Computed values

Q: What does HSE06 without spin-orbit coupling, averaged at 300 K, over all directions give for InGaS3 (P6_1) (carriers: holes)?
A: The direction-averaged hole mass m_h* from HSE06 without SOC is 2.91 m0.

Task: estimate the HSE06 without spin-orbit coupling, averaged at 300 K, over all directions result for BiSe2 (C2/m) (carriers: holes).
Answer: direction-averaged hole mass m_h* from HSE06 without SOC 0.29 m0

Q: What does HSE06 without spin-orbit coupling, averaged at 300 K, over all directions give for ordered Rb1.5Na0.5Te (Pmn2_1) (carriers: holes)?
A: The direction-averaged hole mass m_h* from HSE06 without SOC is 6.41 m0.

Q: What does HSE06 without spin-orbit coupling, averaged at 300 K, over all directions give for Na6Ge2S7 (C2/c) (carriers: holes)?
A: The direction-averaged hole mass m_h* from HSE06 without SOC is 5.59 m0.